At the SevenNet-l3i5 (machine-learned potential) level, MgAg$_8$Sn$_2$ (space group #12) (remark: without LO-TO splitting) shows a highest Γ-point phonon frequency of 213 cm⁻¹.